{"formula": "FeCo", "sg": "Imma", "xc": "r2SCAN meta-GGA", "magnetization [T]": 2.41, "Fermi-level spin polarization [%]": -43, "experimental value": "FeCo (phase not stated): saturation magnetisation 2.4 T (298 K)"}